DFT results

Task: estimate the vdW-DF2 result for orthorhombic AuCu₂Al(110) surface (space group Pmmm, no. 47) (8.8 Å film).
Answer: WF 4.68 eV

Task: estimate the rev-vdW-DF2 result for monoclinic ordered PbZrSe₂.₅S₀.₅ (space group Pm, no. 6).
Answer: heat of formation -0.99 eV atom⁻¹

Q: What does r2SCAN+D4 give for a neutral K interstitial in K5Cl4I (space group C2/m) (30-atom cell) (remark: doubtful: the moment doesn't fit the electron count, so bands are partly filled on this k-mesh)?
A: The total magnetization of the cell is 0.556 Bohr magnetons and the largest local spin magnetic moment μ_spin is 0.012 Bohr magnetons.

Q: What does DFT (PBE) give for a (110) film of PtAl (about 13 Å thick)?
A: The mean density of states in a window of roughly ±0.2 eV centred on EF is 0.363 states/eV per atom.

Q: What does PBE+D3(BJ) give for Ge substituting for P in Al2NP (space group Cm) (under -2.25% of biaxial strain in the (10-10) plane (on the ordered crystal's own axes), 1 in 8) (remark: doubtful)?
A: The total magnetization of the cell is 0.475 Bohr magnetons and the largest local spin magnetic moment μ_spin is 0.179 Bohr magnetons.

Task: estimate the HSE06@PBE result for orthorhombic Al₃P₂As(010) surface (space group Imm2, no. 44) (11.8 Å film).
Answer: theoretical min. direct gap 2.360 eV

Task: estimate the DFT-LDA result for I substituting for Te in Mg4S3Te (space group P3m1) (1 in 4) (remark: doubtful: it includes the strain energy of another functional's geometry).
Answer: substitution energy E_sub 0.53 eV

Q: What does PBE+D3(BJ) give for Nb_Mo (site 4 of 4) in trigonal ordered MoS₀.₂₅Se₁.₇₅ (space group P3m1, no. 156) (8.33% Nb)?
A: The a-axis lattice constant is 3.274 Å, the unit cell dimension c is 25.09 Å, the ⟨dNN⟩ (dopant site, 6-fold coordination) is 2.556 Å and the change in average atomic volume is 0.241 %.